Simulation summary

The reaction S-H* + HfCl4 → S-HfCl3* + HCl (first ligand exchange) on zinc-blende ZnS(110), with one H2S for each top Zn, a third of them split into SH and H (surface supercell of 1.22 nm²) was studied in HSE06-D3(BJ)//r²SCAN+rVV10 (remark: not checked against measurements), where its adsorption energy of the reactant before it reacts (negative values mean binding) equals -1.26 eV, its ΔE_rxn from the separated reactants to the separated products equals -0.34 eV, its reaction energy from separated reactants to separated products, best site found equals -0.75 eV, its product-complex energy relative to the separated reactants (products adsorbed, not yet desorbed) equals -0.56 eV and its energy cost of desorbing the gaseous product from the surface equals 0.22 eV.